CaB₂N₃H₁₃ (P2₁/c), carbon at the nitrogen position (CN) (site 3 of 3), 1/12 substitution
functional: r2SCAN+D3(BJ)
substitution energy: 2.9 eV

BaY₂O₄ (barium yttrium oxide) (Fd3̄m), rubidium at the barium position (RbBa), 1/8 substitution
functional: r2SCAN+SOC
substitution energy: 4.9 eV

AlB2-type hafnium diboride, niobium at the hafnium position (NbHf), 1/8 substitution
functional: r2SCAN+SOC
substitution energy: 0.9 eV

Sc₂Hf₃N₄ (P3̄m1), bismuth at the hafnium position (BiHf) (3-fold site), 1/12 substitution
functional: LDA
remark: doubtful: it includes the strain energy of another functional's geometry
substitution energy: 3.0 eV